First-principles data

mBEEF predicts that trigonal ZrSnS$_{2}$Te$_{2}$ [No. 156] has a computed bandgap energy of 0.0 eV.
DD-RSH-CAM predicts that monoclinic C$_{2}$HgN$_{2}$S$_{2}$ [No. 12] (at 0.5 GPa) has a computed lowest direct band-gap energy E$_{dir}$ of 4.771 eV.